Calculated properties

Compound, Symmetry, Case, Theory, Remark, Electron effective mass [m_e]
AlGa₄NP₄, Cm, -, r²SCAN, -, 0.15
RbGeF2Cl, P21/m, -, vdW-DF-C09, -, 1.05
KBiSe₂, R3m, -, GGA-PBEsol, -, 0.17
Mg₃SnSe₄, I4̄2m, -, MS0, doubtful, 0.59
FrAg₂CuTe₂, C2/m, -, r²SCAN, -, 0.41
Tl₂InN₃O₆, C2, -, HSE, -, 1.06
Pb2Mg2As2O8ClF, C2, -, GGA-PBEsol, -, 1.31
YBr3, R-3, "sheet, 2 layers", HISS, doubtful: the result may have an error that comes from the set-up or the analysis, 1.05
ordered In₀.₅Al₀.₅Se₀.₈₇₅S₀.₁₂₅, Pm, -, rev-vdW-DF2, doubtful: the result may have an error that comes from the set-up or the analysis, 0.34
K₂BiSbS₂Se₂, Cm, -, r²SCAN, -, 0.24
ZrTeSe₄, P2/m, -, r²SCAN+D3(BJ), doubtful, 0.21
InAl₂Se₃, C2/m, -, rev-vdW-DF2, -, 0.29
ordered Ba₄As₂Se₀.₅S₀.₅, F4̄3m, -, r²SCAN, -, 0.42
Sc₂Bi₂Sb₂Te₉, Cm, -, HSE03, "doubtful: differences from other cells or methods may come from unequal k-meshes, smearings or other settings", 0.78
Ag3InP2O8, C2/m, -, r²SCAN, -, 0.46
RbNaMgO₂, C2/c, -, r²SCAN+D3(BJ), -, 0.37
Te₂As₂S, R3̄m, -, vdW-DF-cx, -, 0.09
ordered In₀.₇₅Al₀.₂₅P₀.₂₅As₀.₇₅, Pmm2, -, r²SCAN, -, 0.06
K₄AuBr₂Cl, P2/m, -, r²SCAN, -, 0.67
BaAgAuF₁₂, Pmm2, -, r²SCAN+D3(BJ), -, 1.21
LiScAuAl, F4̄3m, -, TASK, -, 0.98
MgCu₂Se₂, R3̄m, -, r²SCAN, -, 0.09
Rb5ClI4, Immm, -, GGA-PBEsol, -, 0.34
CuAsSe₂, Pnma, -, DFT-LDA, doubtful: the gap is so narrow that the bands may be inverted, 0.28